Calculated properties

W((CH3)3CN) adsorbed on Si-terminated tetragonal WSi2(112) | rev-vdW-DF2 | shortest W–Si bond length between adsorbate and surface 2.51 angstrom | minimum W(ads)-W(surf) bond distance 3.29 angstrom | internal C-C bond length of the adsorbate 1.54 angstrom | r(W–N) within the adsorbate 1.77 angstrom | r(C–N) within the adsorbate 1.43 angstrom